Simulation summary

Q: What does r2SCAN give for V2Cr2GaAl (P3m1, no. 156)?
A: The shear modulus G is 81 GPa and the Young's modulus is 196 GPa.

Task: estimate the r2SCAN result for BaSnNbN3 (P2_1/c, no. 14).
Answer: calculated min. direct gap 1.47 eV

Q: What does r2SCAN give for BaNi2Fe2N4 (C2/c, no. 15)?
A: The largest atom-resolved magnetic moment is 2.97 μ_B, the μ_0M is 0.00 T, the abs(P(E_F)) is 0.00 % and the energy by which FM order is favored over the best competing order is -80 meV per magnetic atom.

Q: What does r2SCAN+rVV10 give for CrP2N5 (C2/m, no. 12)?
A: The formation energy from the elements is -0.38 eV atom⁻¹.

Task: estimate the r2SCAN+U result for Ni2FeF7 (P4/mmm).
Answer: largest atom-resolved magnetic moment 4.04 μ_B, μ_0M 0.00 T and energy by which FM order is favored over the best competing order -55 meV per magnetic atom

Q: What does r2SCAN+rVV10 give for CdZnB2As4 (I-42m, no. 121)?
A: The shear modulus G is 48 GPa and the Young's modulus is 122 GPa.

Task: estimate the r2SCANh result for V3O4 (Fdd2, no. 43).
Answer: cell volume per atom 10.1 A^3/atom

Q: What does r2SCAN+rVV10 give for PbGeTe2 (R3m)?
A: The formation energy from the elements is -0.23 eV atom⁻¹.

Q: What does r2SCAN give for KLaGe (Pnma, no. 62)?
A: The ρ_calc is 4.08 g cm⁻³, the formation energy ΔE_cp relative to the most competing phases is 123 meV/atom and the crystal binding energy relative to isolated atoms is 3.39 eV atom⁻¹.

Task: estimate the r2SCAN+U result for Fe2ScVO6 (R3, no. 146).
Answer: incompressibility 209 GPa

As measured, RuSb2 (loellingite, Pnnm) has a density of 9.063 g/cm³ (298 K).
Q: What does r2SCAN+rVV10 give for ruthenium diantimonide (RuSb2) (Pa-3, no. 205)?
A: The ρ_calc is 8.65 g cm⁻³, the crystal binding energy relative to isolated atoms is 4.05 eV atom⁻¹ and the DOS at the Fermi level is 0.878 per eV per atom.

Q: What does r2SCAN give for ZnW2O5 (P1, no. 1)?
A: The calculated band gap E_g is 0.34 eV.

Task: estimate the r2SCAN+rVV10 result for Nb5CdGa3 (P6_3/mcm, no. 193).
Answer: net magnetic moment μ 0.00 μ_B/atom

Q: What does r2SCAN+rVV10 give for TiTeF8 (P2_1, no. 4)?
A: The cell volume per atom is 14.2 A^3/atom.

Task: estimate the r2SCAN+rVV10 result for HfSbSiSe6 (P21/c).
Answer: formation energy from the elements -0.74 eV atom⁻¹

Q: What does r2SCAN+U give for CaCu3O4 (Pm-3n, no. 223)?
A: The stabilization energy of the most stable spin configuration found, collinear or not, relative to the trial's own configuration is 0.0 meV per magnetic atom, the energy lowering due to spin noncollinearity with the structure frozen is 1.3 meV per magnetic atom, the E(lowest collinear) − E(noncollinear) is 0.0 meV per magnetic atom, the stabilisation energy of non-coplanar magnetic order with respect to the lowest-energy planar or collinear order is 0.0 meV per magnetic atom, the stabilisation of the most favourable collinear or non-collinear magnetic structure with respect to FM is 74 meV per magnetic atom and the μ₀M (noncollinearity allowed) is 0.00 T.

Q: What does r2SCAN give for WNiCu2 (P4/nmm)?
A: The net magnetic moment μ is 0.00 μ_B/atom.

Q: What does r2SCAN give for a (110)-oriented Ba2Mn2O5 surface (C2, no. 5) (remark: may be polar)?
A: The surface formation energy is 1.01 J/m^2.

Task: estimate the r2SCAN result for Y2Zn2O5 (R-3m, no. 166).
Answer: cell volume per atom 13.8 A^3/atom

Q: What does r2SCAN give for Nd4Cu5O11 (C2/m, no. 12)?
A: The shear modulus G is 61 GPa and the Young's modulus is 161 GPa.

Q: What does r2SCAN give for Fe3Pd2Pt (Cmmm)?
A: The cell volume per atom is 13.8 A^3/atom.

Q: What does r2SCAN give for LaHg2 (P6_3/mmc, no. 194)?
A: The ρ_calc is 11.53 g cm⁻³, the formation energy ΔE_cp relative to the most competing phases is 146 meV/atom, the crystal binding energy relative to isolated atoms is 2.06 eV atom⁻¹ and the DOS at the Fermi level is 0.47 per eV per atom.

Q: What does r2SCAN+U+rVV10 give for Bi2FePdO6 (P2_1/c, no. 14)?
A: The largest atom-resolved magnetic moment is 3.85 μ_B, the μ_0M is 0.00 T and the energy by which FM order is favored over the best competing order is -5 meV per magnetic atom.

Q: What does r2SCAN+U give for Cu5FeAl2Cr2O10 (C2/m) (remark: the magnetic order is undecided)?
A: The largest atom-resolved magnetic moment is 3.97 μ_B, the μ_0M is 0.05 T and the energy by which FM order is favored over the best competing order is -17 meV per magnetic atom.